{"compound": "YNiIn2", "space_group": "Cmcm", "system": "r2SCAN structure, axes a < c < b", "method": "r²SCAN + Boltzmann transport with a constant mean free path", "remark": "this method missed its lab check", "apparent Hall density at T = 295 K based on the magnitude of the average RH [×10²² cm⁻³]": 1.74, "Hall mobility per nanometre of carrier mean free path (T = 295 K) [cm² V⁻¹ s⁻¹]": 1.87}
{"compound": "tetragonal LiPdH", "space_group": "P4/mmm, tetragonal", "system": "r2SCAN structure", "method": "r²SCAN + Boltzmann transport with a constant mean free path", "remark": "this method missed its lab check", "apparent Hall density at T = 295 K based on the magnitude of the average RH [×10²² cm⁻³]": 6.46, "Hall mobility per nanometre of carrier mean free path (T = 295 K) [cm² V⁻¹ s⁻¹]": 0.654}
{"compound": "orthorhombic LaZn4", "space_group": "Cmcm, orthorhombic", "system": "r2SCAN structure, axes c < a < b", "method": "r²SCAN + SOC + Boltzmann transport with a constant mean free path", "remark": "the same calculation in r2SCAN missed its lab check", "apparent Hall density at T = 295 K based on the magnitude of the average RH [×10²² cm⁻³]": 6.75, "Hall mobility per nanometre of carrier mean free path (T = 295 K) [cm² V⁻¹ s⁻¹]": 0.538}
{"compound": "monoclinic NbRh", "space_group": "P2/m, monoclinic", "system": "r2SCAN structure, axes b < a < c", "method": "HSE06 + Boltzmann transport with a constant mean free path", "remark": "the same calculation in r2SCAN missed its lab check; the lattice has imaginary phonons at 295 K in one or more functionals", "apparent Hall density at T = 295 K based on the magnitude of the average RH [×10²² cm⁻³]": 11.8, "Hall mobility per nanometre of carrier mean free path (T = 295 K) [cm² V⁻¹ s⁻¹]": 0.659}
{"compound": "cubic Ni2Zn3Ge", "space_group": "Fd-3m, cubic", "system": "r2SCAN structure", "method": "r²SCAN + SOC + Boltzmann transport with a constant mean free path", "remark": "the same calculation in r2SCAN missed its lab check", "apparent Hall density at T = 295 K based on the magnitude of the average RH [×10²² cm⁻³]": 2.72, "Hall mobility per nanometre of carrier mean free path (T = 295 K) [cm² V⁻¹ s⁻¹]": 1.73}
{"compound": "cubic NiSb3", "space_group": "Im-3, cubic", "system": "r2SCAN structure", "method": "HSE06 + Boltzmann transport with a constant mean free path", "remark": "the same calculation in r2SCAN missed its lab check", "apparent Hall density at T = 295 K based on the magnitude of the average RH [×10²² cm⁻³]": 0.805, "Hall mobility per nanometre of carrier mean free path (T = 295 K) [cm² V⁻¹ s⁻¹]": 4.49}
{"compound": "half-Heusler MgNiBi", "system": "r2SCAN structure", "method": "PBEsol + Boltzmann transport with a constant mean free path", "remark": "the same calculation in r2SCAN missed its lab check", "apparent Hall density at T = 295 K based on the magnitude of the average RH [×10²² cm⁻³]": 3.12, "Hall mobility per nanometre of carrier mean free path (T = 295 K) [cm² V⁻¹ s⁻¹]": 1.75}
{"compound": "Ba2Pd", "space_group": "Pnma", "system": "r2SCAN structure, axes b < a < c", "method": "LAK + Boltzmann transport with a constant mean free path", "remark": "the same calculation in r2SCAN missed its lab check; so anisotropic that a polycrystal's value can lie far from the mean", "apparent Hall density at T = 295 K based on the magnitude of the average RH [×10²² cm⁻³]": 0.990, "Hall mobility per nanometre of carrier mean free path (T = 295 K) [cm² V⁻¹ s⁻¹]": 1.94}
{"compound": "β-Ni3Sb", "system": "r2SCAN structure", "method": "LAK + Boltzmann transport with a constant mean free path", "remark": "the same calculation in r2SCAN missed its lab check; the lattice has imaginary phonons at 295 K in one or more functionals", "apparent Hall density at T = 295 K based on the magnitude of the average RH [×10²² cm⁻³]": 41.0, "Hall mobility per nanometre of carrier mean free path (T = 295 K) [cm² V⁻¹ s⁻¹]": 0.224}
{"compound": "beta′-AuZn", "system": "r2SCAN structure", "method": "LAK + Boltzmann transport with a constant mean free path", "remark": "the same calculation in r2SCAN missed its lab check; the lattice has imaginary phonons at 295 K in one or more functionals", "apparent Hall density at T = 295 K based on the magnitude of the average RH [×10²² cm⁻³]": 14.7, "Hall mobility per nanometre of carrier mean free path (T = 295 K) [cm² V⁻¹ s⁻¹]": 0.512}
{"compound": "tetragonal AuPb3", "space_group": "I-42m, tetragonal", "system": "r2SCAN structure", "method": "r²SCAN + Boltzmann transport with a constant mean free path", "remark": "this method missed its lab check; the bands' parts of the mean Hall coefficient nearly cancel, so unequal scattering could change even its sign", "apparent Hall density at T = 295 K based on the magnitude of the average RH [×10²² cm⁻³]": 10.9, "Hall mobility per nanometre of carrier mean free path (T = 295 K) [cm² V⁻¹ s⁻¹]": 0.277}
{"compound": "tetragonal Pd5ZnP", "space_group": "P4/mmm, tetragonal", "system": "r2SCAN structure", "method": "HSE06 + Boltzmann transport with a constant mean free path", "remark": "the same calculation in r2SCAN missed its lab check", "apparent Hall density at T = 295 K based on the magnitude of the average RH [×10²² cm⁻³]": 2.60, "Hall mobility per nanometre of carrier mean free path (T = 295 K) [cm² V⁻¹ s⁻¹]": 1.51}
{"compound": "Li2CuSn", "space_group": "F-43m", "system": "r2SCAN structure", "method": "PBEsol + Boltzmann transport with a constant mean free path", "remark": "the same calculation in r2SCAN missed its lab check", "apparent Hall density at T = 295 K based on the magnitude of the average RH [×10²² cm⁻³]": 2.95, "Hall mobility per nanometre of carrier mean free path (T = 295 K) [cm² V⁻¹ s⁻¹]": 1.90}